DFT results

formula	symmetry	theory	result	experimental value
hexagonal Hf2NbB6	No. 191	WC	heat of formation -0.96 eV atom⁻¹	-
A-type scandium(III) oxide	-	GW (G₀W₀@PBE)	computed VBM–CBM gap 5.42 eV	Sc2O3 (Ia-3): band gap 6.0 eV (approximate)